Calculated properties

Meep, on r2SCAN run on orthorhombic niobium iridium boride (NbIr2B2) in Imm2 finished: contrast of the mask's dense lines = 96.2 %, mask's difference in best focus between two pitches = 5.2 nm
Meep, on r2SCAN run on TaNbO4 in Cmmm finished: contrast of the mask's dense lines = 99.4 %, mask's difference in best focus between two pitches = 6.5 nm